Simulation summary

Measurements on undoped InGaZnO4 (phase not stated) find a band gap of 3.4 eV. We ran HSE on Li<sub>In</sub> in InGaZnO<sub>4</sub> in R3m (1/4 substitution) (remark: doubtful) and found that its theoretical widest gap near the Fermi level is 1.903 eV.
We ran HSE on neutral v<sub>Cd</sub> (site 1 of 4) in Cd<sub>4</sub>SnS<sub>4</sub>Se in R3m (supercell size: 30 atoms, reference: pure elements) (remark: doubtful: it includes the strain energy of another functional's geometry) and found that its formation energy is 1.33 eV.
We ran MVS on a (001) film of Fe3Pt2 (about 9 Å thick ({100} on the underlying cubic axes), with Ru for the outermost Fe) and found that its net magnetic moment is 1.63 μB/atom.
We ran BEEF-vdW on Nb<sub>Sc</sub> in Sc<sub>2</sub>ZnAl<sub>3</sub> in R-3m (1/8 substitution) and found that its substitution energy is 0.57 eV.
We ran HSE on the (0001) surface of Pt<sub>3</sub>Cu<sub>2</sub> in R-3m (slab thickness = 10.8 Å) (remark: doubtful: it includes the strain energy of another functional's geometry) and found that its surface energy is 0.97 J/m2.
We ran HSE on Al<sub>6</sub>P<sub>3</sub>AsSb<sub>2</sub> in P3m1 and found that its theoretical widest gap near the Fermi level is 0.789 eV and its theoretical gap between filled and empty levels is 0.789 eV.
When Zn<sub>3</sub>P<sub>2</sub>O<sub>8</sub> in P-1 is calculated with DD-r2SCANH, the median energy of the optical transitions is 15.74 eV.
We ran r²SCAN on the (010) surface of V<sub>3</sub>B<sub>4</sub> in Immm (slab thickness = 6.0 Å) and found that its density of states within about 0.2 eV of the Fermi level is 0.355 states/eV per atom, its spin polarisation near the Fermi level is -24.57 % and its largest spin moment on one atom is 1.462 μB.